DFT results

Calculations on the reaction N-H* + Ru(tmm)(CO)3 → N-Ru(CO)3(tmm·H)* (Ru(tmm)(CO)3 = tricarbonyl(trimethylenemethane)ruthenium) on aminated (001) surface of monoclinic HfO₂ with bridging NH₂ and OH densities of 3.8 and 3.8 nm⁻², respectively (supercell area of 1.06 nm²) with ωB97M-V//r2SCAN+rVV10 (remark: r2SCAN+rVV10 missed its lab check on barriers; a lower, reacted state exists; the slab has a lower form) yield a reaction barrier from the adsorbed state of 1.82 eV.
Calculations on the reaction [C2H5S]* + Ru(EtCp)2 → EtCp* + [C2H5S]Ru(EtCp) (Ru(EtCp)2 = bis(ethylcyclopentadienyl)ruthenium) at a full inhibitor layer of diethyl disulfide (bound by Et2S2 → 2 C2H5S*; 2.8 per nm²) on bare TiN(100) slab (supercell area of 1.78 nm²) with r2SCAN+rVV10 (remark: not checked against measurements; from a constrained structure, not a true saddle; its electronic state is in doubt) yield a reaction barrier from the adsorbed state of 5.31 eV.
With ωB97M-V//r2SCAN+rVV10, we obtain for the reaction C10H23OSi* + H* → C10H24OSi at a full inhibitor layer of (dimethylamino)dimethyl(octyl)silane (bound by SiMe2(nOct)(NMe2) + H* → SiC10H23* + C2H7N; 2.8 per nm²) on amorphous SiO₂ with 4.1 OH/nm² (supercell area of 1.45 nm²) (remark: r2SCAN+rVV10 missed its lab check on layers' densities and losses; a higher saddle may lie on the way; an unconfirmed saddle; one patch of a glass that a learned potential made; the slab has a lower form) an Ea of 1.71 eV.